Simulation summary

Al4 Co1 Fe3 (P4/mmm, #123) by r²SCAN → average interband ε2 from 800 to 2500 nm 20.0, average 700–1350 nm optical absorption per particle volume for a small spherical nanoparticle in water 3.7 μm² per μm³, average 400–700 nm optical absorption per particle volume for a small spherical nanoparticle in water 14.8 μm² per μm³
Fe3Al (Fm-3m) by r2SCAN, with independent particles → film extinction coefficient at 193 nm 1.69, film RI at 193 nm 1.65, thickness giving an optical density (OD) of 3 at a wavelength of 193 nm 64 nm